Calculations on Sn₃Pt₂MgSr₂ [#8] with r2SCAN meta-GGA yield an interband ε2 (0.5 eV) of 47, an interband ε2 (0.75 eV) of 43, an interband ε2 (1 eV) of 30, an interband ε2 (1.25 eV) of 19, an interband ε2 (1.5 eV) of 19 and an interband ε2 (2 eV) of 15.

With r2SCAN meta-GGA, we obtain for pyrite-type SiP₂ an interband ε2 (3 eV) of 22 and an interband ε2 (5 eV) of 21.

Calculations on La₄P₃ [#166] with r2SCAN+rVV10 yield an interband ε2 (0.5 eV) of 43, an interband ε2 (0.75 eV) of 23, an interband ε2 (1 eV) of 13, an interband ε2 (1.25 eV) of 9.6, an interband ε2 (1.5 eV) of 5.8 and an interband ε2 (2 eV) of 5.1.

Calculations on NiPa₂C₂ [#139] with r2SCAN meta-GGA yield an interband ε2 (0.5 eV) of 38, an interband ε2 (0.75 eV) of 30, an interband ε2 (1 eV) of 13, an interband ε2 (1.25 eV) of 14, an interband ε2 (1.5 eV) of 13 and an interband ε2 (2 eV) of 19.

With r2SCAN meta-GGA, we obtain for SnGa₅ [#71] an interband ε2 (0.5 eV) of 233, an interband ε2 (0.75 eV) of 88, an interband ε2 (1 eV) of 49, an interband ε2 (1.25 eV) of 36, an interband ε2 (1.5 eV) of 32 and an interband ε2 (2 eV) of 22.

With r2SCAN meta-GGA, we obtain for Al₁₁Zr₄Si [#47] an interband ε2 (3 eV) of 18 and an interband ε2 (5 eV) of 13.

Calculations on In₅Pd₄La₂ [#69] with r2SCAN meta-GGA yield an interband ε2 (0.5 eV) of 61, an interband ε2 (0.75 eV) of 57, an interband ε2 (1 eV) of 39, an interband ε2 (1.25 eV) of 24, an interband ε2 (1.5 eV) of 18 and an interband ε2 (2 eV) of 14.

With r2SCAN meta-GGA, we obtain for cubic Laves phase Ir₂Np an interband ε2 (3 eV) of 18 and an interband ε2 (5 eV) of 9.8.